{"compound": "amorphous SiO₂ with 1.4 × 10¹⁴ free OH groups/cm²", "system": "etch step (*O)3SiF + HF(g) + NH3(g) → (*O)2SiF2 + *OH + NH3(g) (HF breaking the Si-O back bond, with NH3 as the proton's relay), fourfold-coordinated Si, initially 1.58 Å from F and 1.62/1.64/1.66 Å from its O neighbors, 1.66 Å bond dissociates, 1.45 nm² simulation cell", "method": "HSE06-D3(BJ)//r²SCAN+rVV10 with a ωB97M-V cluster correction", "remark": "r2SCAN+rVV10 missed its lab check on barriers; a barrierless path may exist; a higher saddle may lie on the way; one patch of a glass that a learned potential made; one site of one small amorphous model; the saddle covers only a later part of the step; the saddle covers only part of the step; the surface is metastable, as it has a lower form", "Ea,rev (from adsorbed products) [eV]": 0.98}
{"compound": "Si3≡Si• dangling bond near the HfSiO₄/Si(001) interface", "system": "0.5 Å into the Si from interface 2, the lower (001) face of Si against HfSiO4, total charge 0, reaction: Si-Cl + H2O → Si-OH + HCl", "method": "HSE", "remark": "one path at one site in one model; the climb out of an intermediate well exceeds this barrier; more than one step, with one saddle converged; not checked against measurements", "reverse activation energy [eV]": 0.08}
{"compound": "pristine rutile GeO₂(110)", "system": "etch step *GeBr2 + HBr(g) → *GeBr2-Br + H (on 1 O) (HBr splitting its H-Br bond; once the site has reacted with 2 HBr), cell area 1.07 nm²", "method": "HSE06-D3(BJ)//r²SCAN+rVV10", "remark": "not checked against measurements; other bonds change too; sensitive to the slab's thickness; the product isn't quite the equation's", "reverse activation energy [eV]": 0.43}
{"compound": "Sb_2O≡Ga• centre near the interface of Al₂O₃ on Ga-terminated GaSb(001)", "system": "0.2 Å into the GaSb from interface 1, the upper cation-terminated (001) face of GaSb against Al2O3, total charge 0, reaction: Ga• + H2O → Ga-OH + H", "method": "r²SCAN", "remark": "one path at one site in one model; more than one step, with one saddle converged; the released atom ends up bonded, not free; the products have a lower arrangement; not checked against measurements", "reverse activation energy [eV]": 0.86}
{"compound": "bare Ru(0001)", "system": "reaction TiCl3* → TiCl2* + Cl* (further dissociation; following TiCl4 → TiCl3* + Cl*; the grafted Ti is bonded to three Ru of the surface), 1.01 nm² cell", "method": "rev-vdW-DF2//r²SCAN+rVV10", "remark": "not checked against measurements; a higher saddle may lie on the way; the forward barrier counts from a state in which a bond has already changed; the saddle covers only a later part of the step; the saddle covers only part of the step; the starting surface has a lower form", "reverse activation energy [eV]": 0.23}
{"compound": "an O vacancy near the interface of SiO2 on the polar faces of Al0.25Ga0.75N", "system": "3.0 Å into the amorphous SiO2 from interface 1, the metal face, (0001), of Al0.25Ga0.75N against SiO2, total charge 0, reaction: Si-Si + H2O → Si-OH + H-Si", "method": "HISS", "remark": "one path at one site in one model; may include a change elsewhere in the stack; more than one step, with one saddle converged; not checked against measurements", "reverse activation energy [eV]": 3.01}
{"compound": "hydroxylated wurtzite ZnO(101̄0) with 3.0 terminal OH, 3.0 bridging OH and 3.0 H₂O per nm²", "system": "reaction O-H* + SiH2(NEt2)2 → O-SiH2(NEt2)* + HNEt2 (first ligand exchange), 1.34 nm² supercell", "method": "rev-vdW-DF2//r²SCAN+rVV10", "remark": "r2SCAN+rVV10 missed its lab check on barriers; a higher saddle may lie on the way; a lower path may exist; crowded by its periodic images; the by-product is still bonded", "reverse barrier (largest rise from a minimum to a saddle) [eV]": 0.12}
{"compound": "Si3≡Si• dangling bond near the HfO₂/Si(001) interface", "system": "0.6 Å into the Si from interface 1, the upper (001) face of Si against HfO2, total charge 0, reaction: Si• + NH3 → Si-NH2 + H", "method": "RPBE", "remark": "one path at one site in one model; the bonds that change differ from those named; the released atom ends up bonded, not free; the products have a lower arrangement; not checked against measurements", "reverse activation energy [eV]": 0.78}